DFT results

At the harmonic transition-state theory on rev-vdW-DF2 level, the ligand-elimination step Mo(CH$_{2}$CHCH$_{2}$)* + O* → Mo* + CH$_{2}$CH(CH$_{2}$)O* on Mo(321) (remark: this method missed its lab check on barriers; the saddle is only one stage's, and another may be higher; DFT didn't follow the whole path) shows a log10(k$_{f}$/s⁻¹) at 200 °C, per site at unit coverages of -15.0, a log10(k$_{f}$/s⁻¹) at 300 °C, per site at unit coverages of -10.0, a log10(k$_{f}$/s⁻¹) at 400 °C, per site at unit coverages of -6.5 and a 300 °C reverse rate constant per site at unit coverages, log10(k/s⁻¹) of 4.7.